First-principles data

## hcp Mg in P63/mmc, -1.2% uniaxial strain along [11-20]
r2SCAN results
lattice parameter c: 5.127 angstrom
D_calc: 1.801 g/cc
mean NN distance: 3.150 angstrom
shortest Mg–neighbor distance in the first coordination shell: 3.150 angstrom
largest Mg–ligand distance in the first coordination shell: 3.190 angstrom
avg. transverse strain εT: 0.298 %
experimental value: unstrained Mg (HCP, P63/mmc): density = 1.74 g/cm³ (298 K); unstrained Mg (hcp, P63/mmc): c = 5.21 Å (polycrystal, minor phase in as-cast Mg-Ni-Cu(-Y) alloy, XRD Rietveld refinement)